DFT results

r²SCAN gives Ga₂Al₂P₃Sb (No. 160) a transverse speed of sound in a polycrystal of 3.516 km/s and an elastic Debye temperature of 411.9 K.